At the PET-OMat-S (machine-learned potential) level, AsPrTe (Pnma, no. 62) shows a formation energy of -1.24 eV atom⁻¹.